First-principles data

formula	symmetry	functional	result
TiOBr	Pmmn	r²SCAN+rVV10	spin moment of Ti 0.65 μB
C14 TiCr$_{2}$	-	LAK	spin moment of Ti 0.05 μB; spin moment of Cr 2.69 μB
C14 TiMn$_{2}$	-	r²SCAN+D3	spin moment of Ti 0.45 μB; spin moment of Mn 2.72 μB
half-Heusler TiCoSb	F$\bar{4}$3m	HSEsol	spin moment of Ti 0.00 μB; spin moment of Co 0.00 μB